r²SCAN gives Zn-site Ag neighboring Zn-site Al (Ag_Zn–Al_Zn) in zinc(II) oxide (charge +1, C1 symmetry, local vibrational mode: the 6th highest of 8, in a phonon gap) a mode kinetic energy fraction on the defect Al of 0.31, a fractional contribution to the mode's kinetic energy from the larger contributor of 2 oxygen atoms 1.80 Å from the defect's aluminum of 0.13, a squared amplitude of the normalised mass-weighted eigenvector on one O atom at a distance of 1.75 Å from the defect Al of 0.10, a fractional contribution to the mode kinetic energy from a Zn atom in the neighbourhood of the defect of 0.07, a squared amplitude of the normalised mass-weighted eigenvector on one O atom at a distance of 1.79 Å from the defect Al of 0.06 and a proportion of the vibrational mode's kinetic energy carried by an O neighbour 1.80 Å away from the Al of the defect (lesser share of 2 such neighbours) of 0.06.